Simulation summary

We ran GW (G0W0@PBE) on ordered Hf₀.₅Zr₀.₅SSe (Cm) (+2.25% uniaxial strain along [001], other dimensions held) and found that its calculated smallest direct gap is 1.266 eV. When HfZrSe4 (I-4m2) is calculated with HSEsol (remark: doubtful: the step to a band edge, which was taken from another method's bands, may not hold here), the calculated smallest direct gap is 0.580 eV.